Within LAK on r²SCAN geometries, a Zn atom (neighbours O at 1.91, 1.97, 2.07 and 2.11 Å; nearest metal Ga at 2.85 Å; 5.99 Å from the defect) at an O vacancy (charge +1; the missing O was bonded to 2 Ga and 1 Zn; nearest metals Ga at 1.1 Å, Zn at 2.1 Å, Ga at 2.8 Å, Ga at 3.0 Å and Ga at 3.2 Å) in amorphous InGaZnO4 (remark: not checked against measurements; a learned potential made the glass; the isotropic part lacks core polarization; this form is never the stable one in HSE06) is found to have an a_iso(⁶⁷Zn) of -13.6 MHz, a ⁶⁷Zn hyperfine principal value (smallest in magnitude) of -8.3 MHz, a principal ⁶⁷Zn HFCC (middle in magnitude) of -15.7 MHz and a ⁶⁷Zn hyperfine tensor eigenvalue of greatest magnitude of -16.9 MHz.